First-principles data

clean NiAl(110), surface Al atom (bonded to 6 Ni and 4 Al, and to O of the adsorbate; 0.1 Å above the adsorbate-free surface's top heavy atom; one of 2 alike) beside intact adsorbed Cr(CO)6, coverage 1.08 per nm²; r2SCAN+rVV10 (remark: at best metastable, as a reacted form is lower); shortest bond length Al-Ni 2.41 Å; longest bond length Al-Ni 2.61 Å; shortest bond length Al-Al 2.81 Å; longest bond length Al-Al 3.02 Å; bond length Al-O (to the adsorbate) 1.97 Å
clean TiN(100), MoCl5 adsorbed on a full inhibitor layer of butylphosphonic acid (bound by BuPO3H2 → PC4H10O3* + ½ H2; 5.6 per nm²), 1.78 nm² cell; transition-state theory on rev-vdW-DF2//r2SCAN+rVV10 (remark: not checked against measurements; the adsorbed precursor is ionized, so this holds only at about one per cell; with estimated vibrations); Arrhenius activation energy of molecular desorption (400 °C) 0.82 eV; log10 of the rate constant of molecular desorption in s⁻¹ (250 °C) 8.9; log10 of the rate constant of molecular desorption in s⁻¹ (400 °C) 10.7; log10 of the rate constant of molecular desorption in s⁻¹ (550 °C) 11.8
GaN [#186], Al on Ga's site at the prismatic stacking fault on (11-20), with a shift of 1/2[1-101], charge 0; PBEsol on r2SCAN geometries (remark: not checked against measurements); segregation energy (on the site nearest the fault plane, negative if bound) 0.010 eV; segregation energy (on the lowest site near the fault, negative if bound) -0.047 eV
amorphous SiOCN with 11 at.% H (Si40O40N18C10H14 model), reaction Si-C + NH3 → Si-NH2 + H-C of one molecule with one Si-C bond, at one 1.86 Å bond picked as typical, with the attacked Si bonded to 2 O, 1 N and 1 C, and the leaving C to 2 H and 2 Si at angles of 109°, 110° and 112° to the bond; r2SCAN+rVV10 (remark: the glass is a bond-switching model); zero-point correction to the energy of the molecule beside the bond before it reacts (relative to the free gas and the empty glass) 0.09 eV; zero-point correction to the transition-state energy (relative to the free gas and the empty glass) -0.02 eV; zero-point correction to the reaction energy (from the free gas and the empty glass) 0.13 eV